Calculated properties

| Formula | Symmetry | Case | Functional | Theoretical largest gap near E_F [eV] | Theoretical ε(lowest unoccupied) − ε(highest occupied) [eV] |
|---|---|---|---|---|---|
| KAuCdSe₂ | P1̄ | point defect Ca(K), 1 in 6 | mBEEF | 1.619 | 0.000 |
| ordered Cd₀.₅Zn₀.₅Te | R3m | point defect V(Te)⁰ (site 4 of 8), 48-atom cell | hybrid DFT (HSE06) | 1.594 | 1.594 |
| ordered Hg₀.₂₅Zn₀.₇₅S | P4̄3m | point defect Cl(S), 6.25% Cl | hybrid DFT (HSE06) | 2.231 | 0.000 |
| RbKMgH₄ | I4mm | neutral K-on-Rb antisite, 63-site supercell | hybrid DFT (HSE06) | 4.434 | 4.434 |